Relaxed structures from a DFT study of these cases:
- an O dangling bond (backed by one Al) with Cl in place of the O near the interface of amorphous Al2O3 on monolayer WSe2
- an O dangling bond (backed by one Al) near the interface of amorphous Al2O3 on monolayer WSe2

They can include metastable forms and reference structures, such as a clean host or a free molecule. Learned potentials proposed many of the starting structures, and made any amorphous part.

A periodic cell (Al64ClH7O99Se32W16), relaxed in r2SCAN+rVV10:
219
Lattice="13.1978 0 0 0 11.4296 0 0 0 19.3007" pbc="T T T"
Se 3.985 0.532 1.635
Se 3.985 6.222 1.614
Se 7.297 6.231 1.643
Se 2.319 9.095 1.622
Se 5.636 9.103 1.62
Se 0.67 0.525 1.663
Se 7.296 0.539 1.664
Se 10.582 0.525 1.714
Se 2.332 3.38 1.654
Se 5.643 3.375 1.659
Se 8.918 3.407 1.709
Se 12.205 3.409 1.72
Se 0.665 6.233 1.65
Se 10.579 6.258 1.702
Se 8.94 9.105 1.654
Se 12.221 9.109 1.66
W 0.692 2.439 3.332
W 3.98 2.432 3.317
W 2.338 5.29 3.303
W 5.631 5.292 3.308
W 0.679 8.14 3.306
W 3.981 8.129 3.271
W 7.276 8.141 3.297
W 10.581 8.159 3.342
W 2.34 11.003 3.297
W 5.63 11.005 3.305
W 8.918 10.995 3.345
W 12.243 10.999 3.349
W 7.28 2.434 3.353
W 10.566 2.448 3.366
W 8.928 5.304 3.355
W 12.232 5.309 3.359
Se 2.351 9.084 4.943
Se 5.604 9.084 4.943
Se 0.712 0.535 4.97
Se 3.982 0.524 4.977
Se 7.264 0.516 5.001
Se 10.571 0.528 5.004
Se 2.343 3.398 4.989
Se 5.614 3.395 4.994
Se 8.917 3.401 5.036
Se 12.244 3.392 5.017
Se 0.704 6.241 4.99
Se 3.981 6.244 4.963
Se 7.261 6.256 4.986
Se 10.584 6.264 5.016
Se 8.905 9.077 4.986
Se 12.247 9.093 5
H 1.453 8.207 7.13
H 1.754 11.176 7.105
H 9.534 6.373 7.48
O 12.366 0.691 7.675
H 7.471 8.652 7.7
O 6.975 9.486 7.78
O 9.708 10.365 7.753
O 1.507 10.576 7.822
O 1.405 2.3 7.897
O 9.451 5.54 7.949
Al 10.636 0.498 8
O 1.336 7.729 7.967
O 6.867 6.21 8.119
O 4.225 7.61 8.079
O 9.113 1.237 8.212
O 6.636 0.592 8.34
O 11.667 3.347 8.344
O 7.06 3.479 8.312
O 12.032 6.112 8.322
O 12.15 9.081 8.343
O 4.281 2.018 8.391
Al 12.975 2.275 8.441
Al 8.041 10.999 8.363
O 4.38 4.837 8.482
Al 5.332 9.03 8.465
O 4.242 10.398 8.613
Al 13.018 10.671 8.598
Al 5.36 3.393 8.672
Al 12.876 7.495 8.702
Al 10.922 4.848 8.825
Al 7.934 5.043 8.804
Al 5.359 6.4 8.857
Al 5.066 0.512 8.998
Al 2.738 7.414 9.009
Al 10.575 9.55 9.044
Al 2.609 2.093 9.064
Al 8.234 2.41 9.106
Al 2.467 10.358 9.382
O 9.304 3.782 9.523
O 11.361 11.131 9.63
O 2.292 5.934 9.825
O 5.946 8.102 9.793
O 9.764 8.3 9.862
O 2.715 0.566 10.014
O 0.735 10.188 10.039
O 8.358 10.578 10.098
O 13.152 1.829 10.217
Al 3.597 4.693 10.153
O 2.889 8.738 10.206
O 2.447 3.28 10.401
O 5.221 3.502 10.492
O 0.104 7.514 10.46
O 7.583 5.099 10.644
O 10.64 5.601 10.636
O 4.894 6.026 10.619
O 5.112 0.69 10.748
O 7.729 1.815 10.661
Al 11.943 0.81 11.124
Al 1.006 6.073 11.097
Al 8.509 9.046 11.094
Al 9.234 4.517 11.213
O 0.059 4.556 11.266
Al 10.677 7.345 11.267
Al 13.166 9.293 11.371
Al 8.561 0.359 11.465
Al 0.9 2.892 11.476
Al 5.992 4.828 11.544
Al 5.729 7.73 11.468
Al 6.168 1.829 11.604
Al 3.517 0.67 11.66
O 10.243 1.007 11.655
O 11.445 8.941 11.705
O 9.057 7.537 11.95
Al 2.965 8.699 12
O 6.872 9.007 11.992
O 10.465 3.562 12.119
Al 11.721 4.823 12.175
O 12.616 10.922 12.231
O 3.581 10.411 12.384
O 1.87 1.081 12.536
O 2.029 6.328 12.459
O 1.286 8.945 12.544
O 9.069 10.165 12.461
O 7.103 0.521 12.632
O 12.554 1.936 12.644
O 6.566 3.371 12.602
O 6.428 6.423 12.614
O 4.381 7.867 12.632
O 11.638 6.568 12.662
O 4.306 1.962 12.788
O 1.799 3.548 13.04
O 4.494 4.849 13.016
O 8.749 5.181 13.082
Al 8.089 6.813 13.133
Al 10.811 10.099 13.06
Al 10.602 2.034 13.201
Al 0.317 0.581 13.445
Al 7.322 9.721 13.575
O 8.757 2.329 13.681
Al 2.64 5.21 13.684
Al 7.91 3.845 13.79
O 12.21 4.374 13.838
Al 5.004 6.546 13.796
Al 2.744 2.042 13.874
Al 5.193 3.282 13.896
O 10.785 0.171 14.059
Al 3.934 10.439 14.111
Al 7.649 1.078 14.258
Al 0.49 3.647 14.341
Al 11.771 7.184 14.29
O 7.876 8.095 14.323
Al 1.158 9.06 14.279
O 10.948 8.811 14.384
O 5.554 10.007 14.613
O 0.476 10.642 14.691
O 3.348 0.537 14.834
O 0.95 1.964 14.837
O 6.569 4.403 14.818
O 3.565 6.284 14.826
O 2.854 9.181 14.839
O 7.928 10.85 14.78
O 6.168 1.894 14.9
O 3.666 3.282 14.948
O 0.183 7.746 14.941
O 10.989 2.417 14.992
O 1.409 5.002 15.01
Al 11.23 4.166 15.353
O 5.85 7.032 15.442
O 11.102 6.051 15.481
Al 10.632 0.763 15.733
O 9.453 4.272 15.962
O 8.754 1.312 16.078
Al 7.573 7.724 16.066
Al 10.541 9.101 16.129
O 12.836 3.695 16.276
Al 4.402 6.53 16.338
Al 5.74 10.202 16.39
Al 6.642 4.814 16.517
O 9.411 7.837 16.518
Al 0.203 10.663 16.525
Al 8.187 10.95 16.521
Al 3.231 0.6 16.601
O 12.248 0.617 16.562
Al 0.27 1.911 16.589
O 9.907 10.649 16.607
Al 6.07 1.84 16.666
Al 3.674 3.608 16.7
Al 0.908 4.962 16.689
Al 9.678 6.051 16.705
Al 3.01 9.045 16.658
Al 0.148 7.918 16.765
O 7.164 9.288 16.826
Al 8.875 2.881 16.861
O 7.792 6.078 16.855
O 12.137 9.206 16.875
O 1.53 0.561 16.995
O 4.893 4.904 16.972
O 1.328 9.256 17.005
O 4.056 10.466 16.955
O 6.566 0.22 17.068
O 4.323 1.967 17.142
O 7.128 3.198 17.222
O 2.153 3.944 17.417
O 3.753 7.702 17.357
O 0.355 6.387 17.461
O 10.476 5.596 18.171
H 11.402 5.849 18.249
Cl 10.331 2.338 18.323
O 0.391 2.389 18.421
H 1.176 3.011 18.424
H 12.825 2.87 18.787

A periodic cell (Al64ClH7O99Se32W16), relaxed in r2SCAN+rVV10:
219
Lattice="13.1978 0 0 0 11.4296 0 0 0 19.3007" pbc="T T T"
Se 3.979 0.512 1.634
Se 0.658 6.211 1.648
Se 3.978 6.202 1.614
Se 7.29 6.211 1.643
Se 2.313 9.075 1.621
Se 5.63 9.083 1.62
Se 0.663 0.507 1.659
Se 7.29 0.52 1.664
Se 10.575 0.508 1.711
Se 2.325 3.359 1.653
Se 5.636 3.355 1.66
Se 8.909 3.387 1.711
Se 12.199 3.388 1.722
Se 10.572 6.237 1.702
Se 8.933 9.085 1.653
Se 12.214 9.089 1.658
W 0.686 2.417 3.333
W 3.973 2.411 3.317
W 2.331 5.269 3.302
W 5.625 5.272 3.308
W 0.673 8.119 3.304
W 3.975 8.109 3.27
W 7.27 8.122 3.297
W 10.575 8.139 3.339
W 2.332 10.983 3.295
W 5.624 10.984 3.305
W 8.913 10.975 3.343
W 12.238 10.981 3.347
W 7.272 2.414 3.355
W 10.559 2.428 3.366
W 8.921 5.285 3.356
W 12.226 5.289 3.359
Se 2.344 9.065 4.94
Se 5.598 9.064 4.944
Se 0.706 0.512 4.973
Se 3.975 0.502 4.976
Se 7.258 0.494 5.001
Se 10.566 0.508 5.002
Se 2.336 3.378 4.989
Se 5.607 3.375 4.995
Se 8.91 3.381 5.037
Se 12.238 3.371 5.017
Se 0.697 6.221 4.989
Se 3.974 6.223 4.962
Se 7.255 6.237 4.985
Se 10.579 6.245 5.014
Se 8.9 9.058 4.985
Se 12.241 9.073 4.997
H 1.814 11.074 7.143
H 1.418 8.26 7.157
H 9.528 6.36 7.457
O 12.365 0.67 7.678
H 7.467 8.604 7.723
O 6.973 9.439 7.796
O 9.699 10.355 7.751
O 1.396 2.282 7.894
O 9.441 5.534 7.937
O 1.309 7.689 7.934
O 1.523 10.51 7.871
Al 10.629 0.486 7.995
O 6.849 6.199 8.105
O 4.218 7.572 8.07
O 9.103 1.226 8.206
O 6.601 0.538 8.314
O 11.656 3.329 8.343
O 7.069 3.462 8.296
O 12.023 6.092 8.312
O 12.143 9.076 8.345
O 4.272 1.976 8.383
Al 12.968 2.26 8.44
Al 8.027 10.98 8.358
O 4.385 4.789 8.456
Al 5.329 8.986 8.476
Al 5.367 3.344 8.65
Al 13.025 10.659 8.612
Al 12.854 7.483 8.689
O 4.228 10.332 8.681
Al 10.907 4.834 8.817
Al 7.922 5.039 8.787
Al 5.345 6.366 8.861
Al 5.045 0.467 9.008
Al 2.716 7.356 8.962
Al 10.567 9.548 9.045
Al 2.6 2.045 9.057
Al 8.255 2.416 9.103
O 9.309 3.791 9.521
Al 2.465 10.284 9.477
O 11.349 11.127 9.634
O 2.253 5.865 9.767
O 5.928 8.051 9.806
O 9.752 8.299 9.859
O 2.702 0.532 10.014
Al 3.584 4.642 10.106
O 0.716 10.169 10.069
O 8.347 10.581 10.095
O 13.141 1.816 10.216
O 2.823 8.601 10.239
O 2.447 3.242 10.392
O 5.238 3.466 10.475
O 0.068 7.488 10.452
O 7.716 1.82 10.642
O 7.569 5.1 10.625
O 10.634 5.609 10.636
O 4.833 5.979 10.605
O 5.104 0.688 10.746
Al 0.975 6.042 11.027
Al 11.918 0.816 11.121
Al 8.504 9.06 11.099
Al 9.22 4.534 11.21
O 0.061 4.544 11.28
Al 10.668 7.353 11.265
Al 13.131 9.306 11.396
Al 8.539 0.368 11.46
Al 0.917 2.843 11.488
Al 5.975 4.832 11.52
Al 5.704 7.781 11.493
Al 6.144 1.856 11.573
Al 3.509 0.64 11.661
O 10.221 1.021 11.65
O 11.416 8.956 11.705
O 9.05 7.553 11.953
Al 2.778 8.238 12.026
O 6.858 9.038 11.987
O 10.447 3.575 12.114
Al 11.707 4.832 12.168
O 12.589 10.936 12.244
O 2.094 6.448 12.357
O 3.515 10.418 12.355
O 1.819 1.165 12.496
O 9.051 10.184 12.46
O 7.085 0.547 12.621
O 12.52 1.951 12.641
O 6.549 3.391 12.593
O 6.418 6.435 12.588
O 1.215 8.913 12.574
O 11.636 6.583 12.66
O 4.375 7.856 12.671
O 4.284 1.983 12.774
O 1.801 3.617 13.026
O 4.474 4.862 13.008
O 8.733 5.197 13.072
Al 8.075 6.829 13.127
Al 10.787 10.125 13.062
Al 10.582 2.051 13.199
Al 0.289 0.615 13.444
Al 7.277 9.744 13.579
O 8.739 2.353 13.678
Al 2.652 5.233 13.66
Al 7.887 3.866 13.78
O 12.191 4.389 13.827
Al 5.03 6.533 13.81
Al 2.736 2.059 13.858
Al 5.174 3.287 13.88
Al 3.891 10.41 14.042
O 10.758 0.197 14.063
Al 7.627 1.101 14.244
Al 0.484 3.694 14.33
Al 11.754 7.213 14.287
O 7.843 8.11 14.316
Al 1.124 9.11 14.298
O 10.929 8.838 14.384
O 5.524 10.013 14.586
O 0.453 10.691 14.697
O 3.319 0.533 14.798
O 0.943 2.008 14.817
O 6.546 4.441 14.801
O 3.559 6.299 14.809
O 2.82 9.183 14.846
O 7.898 10.874 14.775
O 6.152 1.925 14.889
O 3.646 3.302 14.935
O 10.97 2.444 14.991
O 1.382 5.081 14.966
O 0.157 7.784 14.955
Al 11.212 4.192 15.342
O 11.084 6.075 15.47
O 5.836 7.039 15.456
Al 10.611 0.794 15.736
O 9.437 4.3 15.957
O 8.732 1.338 16.076
Al 7.558 7.747 16.067
Al 10.522 9.133 16.128
O 12.835 3.737 16.25
Al 4.373 6.548 16.337
Al 5.715 10.229 16.36
Al 6.622 4.847 16.505
O 9.394 7.864 16.512
Al 0.184 10.707 16.534
Al 8.163 10.977 16.515
Al 3.215 0.615 16.564
O 12.232 0.661 16.561
Al 0.261 1.953 16.574
O 9.883 10.678 16.606
Al 6.051 1.867 16.655
Al 3.658 3.627 16.687
Al 0.896 5.016 16.66
Al 9.665 6.077 16.699
Al 2.985 9.069 16.658
Al 0.125 7.96 16.776
O 7.137 9.313 16.813
Al 8.856 2.909 16.853
O 7.782 6.101 16.854
O 12.114 9.249 16.881
O 4.037 10.486 16.944
O 1.516 0.602 16.98
O 4.873 4.923 16.964
O 1.305 9.299 17.015
O 6.54 0.245 17.052
O 4.302 1.985 17.121
O 7.107 3.228 17.207
O 2.135 3.988 17.38
O 3.708 7.713 17.352
O 0.336 6.423 17.457
O 10.474 5.63 18.161
H 11.399 5.884 18.234
Cl 10.315 2.367 18.316
O 0.376 2.431 18.406
H 1.153 3.059 18.415
H 12.804 2.898 18.78

A periodic cell (Al64ClH7O99Se32W16), relaxed in HSE06+D3(BJ):
219
Lattice="13.1978 0 0 0 11.4296 0 0 0 19.3007" pbc="T T T"
Se 0.646 0.497 1.702
Se 3.962 0.504 1.681
Se 7.269 0.51 1.711
Se 10.554 0.497 1.749
Se 5.619 3.347 1.705
Se 2.31 3.353 1.695
Se 8.891 3.375 1.747
Se 12.184 3.376 1.75
Se 0.641 6.204 1.69
Se 3.961 6.195 1.661
Se 7.27 6.203 1.689
Se 10.551 6.226 1.737
Se 2.296 9.067 1.668
Se 5.611 9.075 1.671
Se 8.912 9.077 1.699
Se 12.194 9.08 1.699
W 3.955 2.404 3.348
W 2.312 5.261 3.332
W 5.606 5.263 3.341
W 0.653 8.112 3.333
W 3.955 8.101 3.306
W 7.251 8.113 3.332
W 2.314 10.975 3.327
W 5.605 10.976 3.341
W 0.667 2.411 3.356
W 7.255 2.405 3.384
W 10.543 2.418 3.387
W 8.902 5.273 3.382
W 12.206 5.277 3.38
W 10.556 8.128 3.366
W 8.895 10.967 3.375
W 12.216 10.972 3.373
Se 0.685 0.507 4.98
Se 3.955 0.496 4.994
Se 7.241 0.488 5.018
Se 10.55 0.502 5.015
Se 2.316 3.37 5.003
Se 5.59 3.366 5.011
Se 8.895 3.37 5.046
Se 12.218 3.363 5.023
Se 0.675 6.212 5.001
Se 3.954 6.214 4.981
Se 7.238 6.225 5.002
Se 10.56 6.233 5.024
Se 8.885 9.048 5.002
Se 2.321 9.056 4.958
Se 5.579 9.055 4.964
Se 12.22 9.064 5.008
H 1.461 8.191 7.123
H 1.734 11.199 7.106
H 9.521 6.371 7.49
O 12.355 0.714 7.687
H 7.462 8.7 7.681
O 6.965 9.524 7.78
O 9.709 10.372 7.765
O 1.501 10.604 7.826
O 1.398 2.31 7.904
Al 10.634 0.497 8.009
O 9.447 5.543 7.96
O 1.341 7.739 7.968
O 6.87 6.205 8.128
O 4.226 7.634 8.074
O 9.12 1.245 8.216
O 7.05 3.482 8.318
O 12.017 6.157 8.326
O 6.652 0.625 8.367
O 4.282 2.042 8.386
Al 12.972 2.297 8.449
O 11.689 3.39 8.357
O 12.158 9.105 8.35
Al 8.046 11.018 8.375
O 4.372 4.868 8.461
Al 5.325 9.055 8.462
O 4.25 10.43 8.607
Al 13.018 10.695 8.607
Al 5.349 3.426 8.664
Al 12.883 7.519 8.706
Al 10.928 4.878 8.826
Al 7.932 5.037 8.812
Al 5.362 6.422 8.847
Al 5.07 0.543 8.996
Al 2.744 7.435 9.009
Al 2.611 2.115 9.059
Al 8.218 2.405 9.105
Al 10.583 9.565 9.053
Al 2.47 10.387 9.372
O 9.291 3.78 9.524
O 11.366 11.144 9.635
O 2.301 5.958 9.826
O 5.944 8.124 9.777
O 9.786 8.315 9.874
O 2.728 0.59 10.007
O 0.743 10.212 10.039
Al 3.604 4.714 10.138
O 8.379 10.582 10.099
O 13.152 1.846 10.22
O 2.898 8.772 10.19
O 2.439 3.306 10.384
O 5.184 3.549 10.47
O 0.12 7.528 10.458
O 7.582 5.098 10.644
O 10.641 5.607 10.633
O 4.9 6.054 10.603
O 5.117 0.713 10.745
O 7.745 1.807 10.667
Al 11.955 0.824 11.13
Al 1.015 6.083 11.095
Al 8.534 9.052 11.096
Al 9.237 4.525 11.204
O 0.059 4.572 11.261
Al 10.688 7.353 11.269
Al 5.736 7.737 11.446
Al 13.18 9.304 11.363
Al 8.587 0.357 11.463
Al 0.903 2.916 11.46
Al 5.981 4.836 11.523
Al 6.201 1.797 11.616
Al 3.522 0.694 11.651
O 10.258 1.019 11.654
O 11.467 8.944 11.71
O 9.069 7.54 11.944
Al 2.987 8.745 11.979
O 6.892 9.007 11.973
O 10.466 3.575 12.118
Al 11.723 4.83 12.17
O 12.623 10.931 12.226
O 3.599 10.438 12.369
O 1.877 1.085 12.526
O 2.027 6.31 12.457
O 1.308 8.957 12.525
O 9.092 10.171 12.451
O 7.125 0.507 12.627
O 12.56 1.943 12.639
O 6.555 3.361 12.567
O 6.423 6.432 12.59
O 4.385 7.884 12.602
O 11.64 6.57 12.656
O 4.305 1.967 12.778
O 1.801 3.545 13.024
O 4.502 4.854 12.992
O 8.733 5.184 13.064
Al 8.08 6.818 13.107
Al 10.832 10.11 13.051
Al 10.61 2.046 13.193
Al 0.328 0.594 13.431
Al 7.328 9.729 13.553
O 8.758 2.338 13.663
Al 7.891 3.84 13.738
Al 2.646 5.203 13.67
O 12.216 4.375 13.829
Al 4.999 6.551 13.761
Al 2.745 2.049 13.855
Al 5.191 3.284 13.867
O 10.796 0.181 14.046
Al 3.943 10.46 14.093
Al 7.667 1.082 14.251
Al 0.495 3.644 14.322
Al 11.776 7.196 14.276
O 7.874 8.102 14.293
Al 1.17 9.073 14.257
O 10.962 8.823 14.371
O 5.563 10.025 14.581
O 0.487 10.652 14.667
O 3.354 0.55 14.812
O 0.956 1.967 14.82
O 6.572 4.394 14.78
O 3.571 6.287 14.798
O 2.867 9.198 14.806
O 7.936 10.852 14.76
O 6.179 1.895 14.868
O 3.671 3.29 14.921
O 0.191 7.761 14.91
O 10.989 2.425 14.981
O 1.421 4.99 14.993
Al 11.242 4.173 15.343
O 5.86 7.022 15.402
O 11.116 6.06 15.465
Al 10.642 0.769 15.714
O 9.497 4.282 15.99
Al 7.583 7.731 16.031
O 8.764 1.316 16.054
Al 10.554 9.109 16.11
O 12.848 3.694 16.261
Al 4.416 6.535 16.3
Al 5.755 10.219 16.352
O 12.259 0.623 16.542
Al 6.651 4.824 16.47
O 9.416 7.849 16.482
Al 0.216 10.671 16.493
Al 8.198 10.952 16.495
Al 3.24 0.611 16.573
Al 6.082 1.849 16.63
Al 0.28 1.915 16.573
Al 3.026 9.056 16.619
O 9.916 10.655 16.586
Al 3.684 3.615 16.67
Al 0.923 4.959 16.668
Al 9.693 6.066 16.691
Al 0.164 7.925 16.729
Al 8.887 2.884 16.842
O 7.803 6.085 16.809
O 7.167 9.295 16.793
O 4.903 4.91 16.935
O 12.153 9.212 16.852
O 4.07 10.478 16.916
O 6.58 0.23 17.038
O 1.541 0.566 16.97
O 1.343 9.262 16.963
O 4.336 1.974 17.108
O 7.137 3.208 17.179
O 3.775 7.718 17.308
O 2.167 3.942 17.395
O 0.384 6.396 17.42
O 10.48 5.686 18.18
H 11.412 5.9 18.228
Cl 10.291 2.327 18.344
O 0.413 2.39 18.408
H 1.186 3.017 18.404
H 12.85 2.839 18.808
